Computed values

rev-vdW-DF2 gives the transition state for O diffusion into Cu(111) (O adlayer at 5.9 atoms nm⁻², 3 per cell, its weakest-bound atom between the most stable site no deeper than 2.15 Å and the most stable site 2.15–4.3 Å deep, other adatoms left on the surface) (remark: the saddle leads to a state with another adatom moved) a height h of O above the top atoms of the bare surface of -2.07 Å, a shortest O–Cu distance of 1.79 Å, a distance from O to its nearest O neighbor in the adlayer of 3.89 Å and a QTAIM charge of O of -0.99 e.